formula & space group & functional & result \\
\hline
CSi9Ti15 & P63mc, No. 186 & DFT-PBEsol & plasma energy 2.1 eV; root mean square Fermi speed 0.20 ×10⁶ m/s; states of both spins at Fermi level 0.62 per eV per atom; electron phonon coupling lambda 0.36; transport electron phonon coupling 0.37; phonon energy below which half of the transport coupling lies 24 meV \\
Au2SnTm2 & P42/mnm, No. 136 & DFT-r2SCAN & plasma energy 3.3 eV; root mean square Fermi speed 0.57 ×10⁶ m/s; states of both spins at Fermi level 0.29 per eV per atom; electron phonon coupling lambda 0.41; transport electron phonon coupling 0.41; phonon energy below which half of the transport coupling lies 7.8 meV \\
Er2Mg2Ru & I4/mmm & DFT-r2SCAN & plasma energy 4.7 eV; root mean square Fermi speed 0.66 ×10⁶ m/s; states of both spins at Fermi level 0.46 per eV per atom; electron phonon coupling lambda 0.23; transport electron phonon coupling 0.22; phonon energy below which half of the transport coupling lies 17 meV \\
RuSiTb & Pnma, No. 62 & DFT-r2SCAN & plasma energy 2.9 eV; root mean square Fermi speed 0.27 ×10⁶ m/s; coupling weighted logarithmic mean phonon energy 17 meV; coupling weighted root mean square phonon energy 22 meV; lambda times mean square phonon energy 260 meV²; phonon energy below which half of lambda lies 16 meV \\
Pd7P3 & R-3 & DFT-PBEsol & plasma energy (a) 2.9 eV; plasma energy (c) 3.0 eV \\
SrRu2Ge2 & I4/mmm & DFT-r2SCAN & plasma energy 2.8 eV; root mean square Fermi speed 0.40 ×10⁶ m/s; states of both spins at Fermi level 0.37 per eV per atom; electron phonon coupling lambda 0.21; transport electron phonon coupling 0.20; phonon energy below which half of the transport coupling lies 15 meV \\
Ge2Hf3 & P4/mbm, No. 127 & DFT-r2SCAN & plasma energy (a) 3.3 eV; plasma energy (c) 3.7 eV \\
Ga5Zr3 & Cmcm, No. 63 & DFT-r2SCAN & plasma energy 3.1 eV; root mean square Fermi speed 0.44 ×10⁶ m/s; coupling weighted logarithmic mean phonon energy 16 meV; coupling weighted root mean square phonon energy 18 meV; lambda times mean square phonon energy 110 meV²; phonon energy below which half of lambda lies 16 meV \\
Co8N & Fm-3m & DFT-PBEsol & plasma energy (carriers by spin, majority) 2.1 eV; states at Fermi level (carriers by spin, majority) 0.23 per eV per atom; electron phonon coupling lambda (carriers by spin, majority) 0.19; transport electron phonon coupling (carriers by spin, majority) 0.20; plasma energy (carriers by spin, minority) 3.1 eV; states at Fermi level (carriers by spin, minority) 0.79 per eV per atom \\
BLaPt2 & P6222, No. 180 & PBEsol with spin–orbit coupling & plasma energy 2.5 eV; root mean square Fermi speed 0.37 ×10⁶ m/s; states of both spins at Fermi level 0.31 per eV per atom; electron phonon coupling lambda 0.34; transport electron phonon coupling 0.34; phonon energy below which half of the transport coupling lies 10 meV \\
Nb5Si3B & P63/mcm & DFT-r2SCAN & plasma energy (a) 3.4 eV; plasma energy (c) 3.8 eV \\
AuCu3-type LaPb3 & - & DFT-r2SCAN & plasma energy 6.6 eV; root mean square Fermi speed 0.86 ×10⁶ m/s; coupling weighted logarithmic mean phonon energy 7.0 meV; coupling weighted root mean square phonon energy 7.9 meV; lambda times mean square phonon energy 55 meV²; phonon energy below which half of lambda lies 7.0 meV \\